DFT results

- ordered Si₀.₅Ge₂.₅N₄ (Pm), biaxial ε∥ = +1.5%, (001) plane: DFT (PBEsol) (remark: doubtful) hole mass (harmonic mean over directions) 1.454 m_e
- Ba2ZrTiO6 (Amm2), +1% biaxial strain in the (001) plane: DFT (PBE) hole mass (harmonic mean over directions) 1.302 m_e, energy relative to the unstrained cell 2.585 meV/atom, mean in-plane stress, positive in tension 2.764 GPa
- Bi₂TiWO₈ (C2), ε = +2.4% along [010], all other strain components zero: DFT (PBE) hole mass (harmonic mean over directions) 0.750 m_e, energy relative to the unstrained cell 2.121 meV/atom, uniaxial stress, positive in tension 2.373 GPa
- Pb2CdCl6 (P3m1): DFT-LDA hole mass (harmonic mean over directions) 0.946 m_e, shear modulus (Hill average) 9.53 GPa, Young's modulus (Hill average) 25.28 GPa, elastic constant C11 44.30 GPa, elastic constant C12 24.57 GPa
- Sc2InAl2N5 (C2/m): DFT (r2SCAN) (remark: doubtful) hole mass (harmonic mean over directions) 0.702 m_e
- Zn₃P₂O₈ (C2/c), +1.6% [010] uniaxial strain: DFT (PBE) (remark: doubtful) hole mass (harmonic mean over directions) 3.400 m_e
- Ca₅CdO₆ (Cm), ε = +1.5% along [100], all other strain components zero: DFT (PBEsol) (remark: doubtful) hole mass (harmonic mean over directions) 2.133 m_e
- LaScAlBiO₆ (Pm): DFT (PBEsol) hole mass (harmonic mean over directions) 2.351 m_e
- K₂AgSbBr₆ (Fm3̄m): DFT (r2SCAN) hole mass (harmonic mean over directions) 0.331 m_e
- ordered Ge₀.₅Si₀.₅O₂ (C2), +4.5% [001] uniaxial strain: GLLB-SC (remark: doubtful) hole mass (harmonic mean over directions) 3.684 m_e
- PbAl₂TiO₆ (I4̄2m): DFT (PBEsol) (remark: doubtful) hole mass (harmonic mean over directions) 0.781 m_e
- Au₃NbSe₄ (P4̄3m): PBE+D3(BJ)-ATM hole mass (harmonic mean over directions) 0.422 m_e, shear modulus (Hill average) 17.10 GPa, Young's modulus (Hill average) 43.98 GPa, elastic constant C11 69.04 GPa, elastic constant C12 16.75 GPa